Simulation summary

tetragonal BaMg2F6 (P4/mmm, No. 123); r²SCAN; density: 3.84 g/cm³; energy above competing phases: 44 meV/atom; cohesive energy: 5.11 eV/atom